DFT results

- Si4C3Ge (Amm2), -1% uniaxial strain along [001]: r²SCAN longest Ge–X distance (X = first-shell neighbor) 2.217 Å, average transverse strain 0.270 %
- triclinic ordered Hf0.5Zr0.5SiN2O (No. 1): SevenNet-l3i5+D3(BJ) (machine-learned potential) volume per atom 14.1 Å^3/atom
- trigonal MoSbS3 (No. 156): rev-vdW-DF2 density of electronic states g(E) within roughly 0.2 eV on either side of the Fermi level 0.511 states/eV per atom
- cubic TlO4Cl (No. 216), +1.5% equibiaxial strain in (110): SevenNet-l3i5 (machine-learned potential) E(ε) − E(0) 0.523 meV per atom, avg. in-plane stress (+ = tension) 0.279 GPa